Calculated properties

Rh3Te2 (Cmcm) was studied in r²SCAN, for the best-conducting or the mean polarisation (remark: above a zero of ε1 at 4.60 eV that is too damped to count), where its lowest plasmon resonance energy (max-conductivity or avg. polarization) equals 21.67 eV. Within r²SCAN, for the best-conducting or the mean polarisation, RuSn2 (I4/mcm) (remark: above a zero of ε1 at 2.06 eV that is too damped to count) is found to have a lowest plasmon resonance energy (max-conductivity or avg. polarization) of 15.88 eV. Sr2NiSi (P21/m) was studied in r²SCAN, for the best-conducting or the mean polarisation (remark: above a zero of ε1 at 0.20 eV that is too damped to count), where its lowest plasmon resonance energy (max-conductivity or avg. polarization) equals 10.99 eV. Within r²SCAN, for the best-conducting or the mean polarisation, Sc2In2Se (R-3m) (remark: above a zero of ε1 at 5.74 eV that is too damped to count) is found to have a lowest plasmon resonance energy (max-conductivity or avg. polarization) of 11.48 eV. SrNi2Ge (P63/mmc) was studied in r²SCAN+rVV10, for the best-conducting or the mean polarisation (remark: above a zero of ε1 at 3.83 eV that is too damped to count), where its lowest plasmon resonance energy (max-conductivity or avg. polarization) equals 12.47 eV. Within r²SCAN, for the best-conducting or the mean polarisation, Hf4SiN3 (P63/mmc) (remark: above a zero of ε1 at 1.04 eV that is too damped to count) is found to have a lowest plasmon resonance energy (max-conductivity or avg. polarization) of 18.74 eV. Within r²SCAN, for the best-conducting or the mean polarisation, PrTc4Si2 (Cmmm) (remark: above a zero of ε1 at 1.05 eV that is too damped to count) is found to have a lowest plasmon resonance energy (max-conductivity or avg. polarization) of 16.75 eV. Sc5GeTe5 (C2/m) was studied in r²SCAN, for the best-conducting or the mean polarisation, where its lowest plasmon resonance energy (max-conductivity or avg. polarization) equals 0.74 eV. Within r²SCAN, for the best-conducting or the mean polarisation, Nd2Zn6Ge3 (P-62m) (remark: above a zero of ε1 at 0.32 eV that is too damped to count) is found to have a lowest plasmon resonance energy (max-conductivity or avg. polarization) of 14.35 eV. Os3Ge7 (Im-3m) was studied in r²SCAN, for the best-conducting or the mean polarisation (remark: above a zero of ε1 at 1.69 eV that is too damped to count), where its lowest plasmon resonance energy (max-conductivity or avg. polarization) equals 20.41 eV. Within r²SCAN, for the best-conducting or the mean polarisation, Th5CSb3 (P63/mcm) (remark: above a zero of ε1 at 1.91 eV that is too damped to count) is found to have a lowest plasmon resonance energy (max-conductivity or avg. polarization) of 15.46 eV. Within r²SCAN, for the best-conducting or the mean polarisation, La2SnO2 (I4/mmm) is found to have a lowest plasmon resonance energy (max-conductivity or avg. polarization) of 2.00 eV. SrZr4Te8 (C2/m) was studied in r²SCAN+rVV10, for the best-conducting or the mean polarisation (remark: above a zero of ε1 at 0.78 eV that is too damped to count), where its lowest plasmon resonance energy (max-conductivity or avg. polarization) equals 15.90 eV. Y5Bi4Se (R-3m) was studied in r²SCAN+rVV10, for the best-conducting or the mean polarisation (remark: above a zero of ε1 at 0.82 eV that is too damped to count), where its lowest plasmon resonance energy (max-conductivity or avg. polarization) equals 15.09 eV. TaCuAl (Amm2) was studied in r²SCAN, for the best-conducting or the mean polarisation (remark: above a zero of ε1 at 3.14 eV that is too damped to count), where its lowest plasmon resonance energy (max-conductivity or avg. polarization) equals 18.62 eV. LaNbSi3 (P63/mmc) (wavelength: 633, thickness: 10) was studied in PBEsol, for the best-conducting or the mean polarisation (remark: above a zero of ε1 at 0.58 eV that is too damped to count), where its lowest plasmon resonance energy (max-conductivity or avg. polarization) equals 15.55 eV. Within r²SCAN+rVV10, for the best-conducting or the mean polarisation, Ti2InN MAX phase (remark: above a zero of ε1 at 0.75 eV that is too damped to count) is found to have a lowest plasmon resonance energy (max-conductivity or avg. polarization) of 14.52 eV. Ta5W3 (P4/mmm) was studied in r²SCAN+rVV10, for the best-conducting or the mean polarisation (remark: above a zero of ε1 at 1.70 eV that is too damped to count), where its lowest plasmon resonance energy (max-conductivity or avg. polarization) equals 23.66 eV.